DFT results

We ran PET-OMat-S (machine-learned potential) on Ag2 P1 S4 [I-42m] and found that its volume is 24.3 Å³/atom.